Computed values

compound; symmetry; system; experiment; method; remark; result
CoAl3; Cmcm, No. 63; -; -; HSE; -; incompressibility 132 GPa
Cu2CdSnSeTe3; Cm, No. 8; ε_[010] = +3%, uniaxial; -; r²SCAN; -; atomic volume 29.1 Å3/atom
HfSnSe4; P-3m1; 1 + 1 superlattice; -; vdW-DF-cx; -; theoretical energy band gap 0.51 eV
Ta2WN3; Amm2, No. 38; -; -; HSE; -; mean density of states in a window of roughly ±0.2 eV centred on EF 0.296 states/eV per atom
BaO3; Aea2; at 5 GPa; -; r²SCAN; -; "first-shell Ba bond distance (max.) 2.822 Å; relative volume variation -7.833 %"
Zr3Ti3Te4; Amm2, No. 38; ε_[100] = +1%, uniaxial; -; rVV10; doubtful; mean density of states in a window of roughly ±0.2 eV centred on EF 0.668 states/eV per atom
NbVMn2; Cmmm, No. 65; -; -; SG4; -; theoretical energy band gap 0.00 eV
Zr2Pt2GaSb; I-42d, No. 122; ε_[110] = +0.8%, uniaxial; -; r²SCAN; doubtful; static dielectric constant κ 20.3
Sn2Si7C; R3m, No. 160; biaxial ε∥ = +0.75%, (0001) plane; -; r²SCAN; -; atomic volume 20.9 Å3/atom
altaite (PbTe); -; -; smallest direct gap = 0.32 eV (rocksalt, 300 K); GGA-PBEsol; -; theoretical min. direct gap 0.646 eV
W3MoRu2; P4/mmm, No. 123; -; -; MACE-MPA-0 (machine-learned potential); doubtful: the cell is unstable against strain in DFT; "C11 239.8 GPa; C12 339.6 GPa; C13 241.3 GPa; C33 373.7 GPa; C44 103.3 GPa"
VCr3B2; Fmm2, No. 42; -; -; r²SCAN; doubtful: the cell and its end members may not have kept one structure; mixing enthalpy with respect to I4/mcm Cr2B and I4/mcm V2B -2.089 meV per atom
BeCaSSe; P3m1, No. 156; -; -; GGA-PBEsol; -; E_form -1.05 eV per atom
RbMgBi; P4/nmm, No. 129; -; -; PET-OMat-S (machine-learned potential); without LO-TO splitting; maximum zone-center phonon frequency (no LO-TO splitting) 228 cm^-1
ZrTi2PdO; I4/mcm; -; -; HSE; -; theoretical energy band gap 0.00 eV
SnCdS2; R-3m, No. 166; -; -; r²SCAN; -; "mass density 5.451 g/cm³; nearest-neighbor distance averaged over all atoms 2.791 Å; cell length a 4.006 Å; c lattice constant 19.42 Å; average distance from the Cd site to its 12 nearest neighbors 3.368 Å"